Simulation summary

## amorphous SiO2 with a surface OH density of 4.1 nm⁻², reaction O-H* + SiH2(NEt2)2 → O-SiH(NEt2)2* + H2 (first ligand exchange), 1.45 nm² cell
r2SCAN+rVV10 results
remark: one patch of a glass that a learned potential made
ε_HOMO of the starting slab relative to the vacuum level: -8.14 eV
position of the initial slab's lowest empty electronic state relative to E_vac: -1.94 eV
μz(TS) − μz(initial surface) per cell with z pointing out of the surface: 0.24 e Å